Simulation summary

Calculations on gallium monosulfide [#166] (+2.4% isotropic strain within the (0001) plane) with PBE+D3(BJ) yield a (0001) out-of-plane strain of -1.425 %.
With GGA-PBEsol, we obtain for AlBiInP [#160] (-4.5% isotropic strain within the (0001) plane) a (0001) out-of-plane strain of 2.922 %.
Calculations on MoS4Ta [#187] (+1.2% isotropic strain within the (0001) plane) with PBE+D3(BJ) yield a (0001) out-of-plane strain of -0.261 %.
With r²SCAN, we obtain for LiNbS3 [#161] (-1.5% isotropic strain within the (0001) plane) a (0001) out-of-plane strain of 1.114 %.